Formula	System	Theory	Remark	net growth per cycle (GPC) of Ni at 200 °C [atoms/nm²]	net growth per cycle (GPC) of Ni at 300 °C [atoms/nm²]
thermal ALD of Ni on Ni(111) from Ni(dmap)2, then chd	doses: 10 Pa for 2 s then 100 Pa for 10 s, with 5 s purges, chd: 1,3-cyclohexadiene, dmap: 1-dimethylamino-2-propoxide	a mean-field microkinetic model on optB88-vdW//rev-vdW-DF2 (worse than guessing on published processes)	this model missed its lab check; the model has no sink for the precursor's carbon, so any that stays limits growth; self-limited growth, with solid C favoured	13	15